{"formula": "GaB3N3As", "sg": "Cm, monoclinic", "case": "nanosheet, 2L", "xc": "PBE+D3(BJ)", "mean distance to the closest neighbouring atom [angstrom]": 1.567, "z_max − z_min of the atomic positions [angstrom]": 10.45, "average interlayer distance d [angstrom]": 6.768}
{"formula": "NaMo3Se3 (0001)", "sg": "P63/m, hexagonal", "case": "9.0 Å thick layer", "xc": "DFT-PBE", "mean distance to the closest neighbouring atom [angstrom]": 2.655, "geometric slab thickness excluding atomic radii [angstrom]": 6.954, "minimum nearest-neighbour distance [angstrom]": 2.521}
{"formula": "AlCu", "sg": "R-3m", "case": "(10-10) surface, 5.6 Å film", "xc": "DFT-PBEsol", "mean distance to the closest neighbouring atom [angstrom]": 2.488, "geometric slab thickness excluding atomic radii [angstrom]": 4.754, "minimum nearest-neighbour distance [angstrom]": 2.439}
{"formula": "Zn2PBr", "sg": "R3m, rhombohedral", "case": "nanosheet, 3L", "xc": "PBE+D3(BJ)", "mean distance to the closest neighbouring atom [angstrom]": 2.363, "z_max − z_min of the atomic positions [angstrom]": 17.25, "average interlayer distance d [angstrom]": 6.806}
{"formula": "indium monotelluride", "sg": "R3m, rhombohedral", "case": "nanosheet, 3L", "xc": "PBE+D3(BJ)", "mean distance to the closest neighbouring atom [angstrom]": 2.825, "z_max − z_min of the atomic positions [angstrom]": 22.96, "average interlayer distance d [angstrom]": 8.682}
{"formula": "D019 Ti3In", "sg": "P63/mmc", "case": "(0001) surface, 4.7 Å film", "xc": "DFT-PBEsol", "mean distance to the closest neighbouring atom [angstrom]": 2.702, "geometric slab thickness excluding atomic radii [angstrom]": 2.957, "minimum nearest-neighbour distance [angstrom]": 2.628}
{"formula": "LiFe6Ge4 (0001)", "sg": "R-3m, rhombohedral", "case": "12.8 Å thick layer", "xc": "DFT-PBEsol", "mean distance to the closest neighbouring atom [angstrom]": 2.434, "geometric slab thickness excluding atomic radii [angstrom]": 11.53, "minimum nearest-neighbour distance [angstrom]": 2.417}
{"formula": "Al2CS (11-20)", "sg": "R3m, rhombohedral", "case": "3.4 Å thick layer", "xc": "DFT-PBEsol", "mean distance to the closest neighbouring atom [angstrom]": 2.003, "geometric slab thickness excluding atomic radii [angstrom]": 2.281, "minimum nearest-neighbour distance [angstrom]": 1.910}
{"formula": "GaAlAsSb (010)", "sg": "Cm, monoclinic", "case": "4.2 Å thick layer", "xc": "DFT-PBE", "mean distance to the closest neighbouring atom [angstrom]": 2.483, "geometric slab thickness excluding atomic radii [angstrom]": 3.206, "minimum nearest-neighbour distance [angstrom]": 2.416}
{"formula": "ordered Zr0.25Ti0.75N (010)", "sg": "C2/m, monoclinic", "case": "4.6 Å thick layer", "xc": "DFT-PBEsol", "mean distance to the closest neighbouring atom [angstrom]": 2.043, "geometric slab thickness excluding atomic radii [angstrom]": 2.987, "minimum nearest-neighbour distance [angstrom]": 2.002}
{"formula": "PtSeTe", "sg": "P3m1", "case": "sheet, 3 layers", "xc": "rev-vdW-DF2", "mean distance to the closest neighbouring atom [angstrom]": 2.616, "z_max − z_min of the atomic positions [angstrom]": 12.95, "average interlayer distance d [angstrom]": 5.122}
{"formula": "vulcanite (copper monotelluride)", "case": "nanosheet, 2L", "xc": "PBE+D3(BJ)", "mean distance to the closest neighbouring atom [angstrom]": 2.591, "z_max − z_min of the atomic positions [angstrom]": 10.71, "average interlayer distance d [angstrom]": 6.806}
{"formula": "Ga3AsN2 (010)", "sg": "Cmc21, orthorhombic", "case": "8.9 Å thick layer", "xc": "DFT (r2SCAN)", "mean distance to the closest neighbouring atom [angstrom]": 1.982, "geometric slab thickness excluding atomic radii [angstrom]": 7.677, "minimum nearest-neighbour distance [angstrom]": 1.816}
{"formula": "HfTiCo2Sb2 (11-20)", "sg": "R3m, rhombohedral", "case": "8.4 Å thick layer", "xc": "DFT-PBEsol", "mean distance to the closest neighbouring atom [angstrom]": 2.436, "geometric slab thickness excluding atomic radii [angstrom]": 6.687, "minimum nearest-neighbour distance [angstrom]": 2.245}
{"formula": "MoSSe", "sg": "P-3m1", "case": "sheet, 2 layers", "xc": "PBE+D3(BJ)", "mean distance to the closest neighbouring atom [angstrom]": 2.445, "z_max − z_min of the atomic positions [angstrom]": 9.402, "average interlayer distance d [angstrom]": 6.100}
{"formula": "Cu3SbSe4 (100)", "sg": "I-42m, tetragonal", "case": "8.6 Å thick layer", "xc": "DFT-PBE", "mean distance to the closest neighbouring atom [angstrom]": 2.409, "geometric slab thickness excluding atomic radii [angstrom]": 8.398, "minimum nearest-neighbour distance [angstrom]": 2.333}
{"formula": "iron monoboride (001)", "sg": "Pnma, orthorhombic", "case": "9.9 Å thick layer", "xc": "DFT-PBEsol", "mean distance to the closest neighbouring atom [angstrom]": 1.914, "geometric slab thickness excluding atomic radii [angstrom]": 8.889, "minimum nearest-neighbour distance [angstrom]": 1.685}
{"formula": "CaHfIrZn (110)", "sg": "F-43m, cubic", "case": "4.7 Å thick layer", "xc": "DFT-PBEsol", "mean distance to the closest neighbouring atom [angstrom]": 2.662, "geometric slab thickness excluding atomic radii [angstrom]": 3.566, "minimum nearest-neighbour distance [angstrom]": 2.566}
{"formula": "Hf2TiC3 (010)", "sg": "Cmmm, orthorhombic", "case": "6.8 Å thick layer", "xc": "DFT-PBEsol", "mean distance to the closest neighbouring atom [angstrom]": 2.219, "geometric slab thickness excluding atomic radii [angstrom]": 4.550, "minimum nearest-neighbour distance [angstrom]": 2.122}
{"formula": "zinc-blende gallium antimonide (110)", "case": "6.5 Å thick layer", "xc": "DFT-PBEsol", "mean distance to the closest neighbouring atom [angstrom]": 2.645, "geometric slab thickness excluding atomic radii [angstrom]": 4.849, "minimum nearest-neighbour distance [angstrom]": 2.637}
{"formula": "ordered W0.5Mo0.5Sb (11-20)", "sg": "P-6m2, hexagonal", "case": "3.6 Å thick layer", "xc": "DFT-PBE", "mean distance to the closest neighbouring atom [angstrom]": 2.778, "geometric slab thickness excluding atomic radii [angstrom]": 2.902, "minimum nearest-neighbour distance [angstrom]": 2.775}
{"formula": "tricopper silicide (100)", "sg": "I4/mmm, tetragonal", "case": "3.6 Å thick layer", "xc": "DFT-PBEsol", "mean distance to the closest neighbouring atom [angstrom]": 2.417, "geometric slab thickness excluding atomic radii [angstrom]": 2.054, "minimum nearest-neighbour distance [angstrom]": 2.408}
{"formula": "hcp yttrium (10-11)", "sg": "P63/mmc, hexagonal", "case": "13.6 Å thick layer", "xc": "DFT-PBEsol", "mean distance to the closest neighbouring atom [angstrom]": 3.405, "geometric slab thickness excluding atomic radii [angstrom]": 11.05, "minimum nearest-neighbour distance [angstrom]": 3.358}
{"formula": "zinc-blende gallium arsenide (110)", "sg": "F-43m, cubic", "case": "14.1 Å thick layer", "xc": "DFT-PBEsol", "mean distance to the closest neighbouring atom [angstrom]": 2.452, "geometric slab thickness excluding atomic radii [angstrom]": 12.56, "minimum nearest-neighbour distance [angstrom]": 2.433}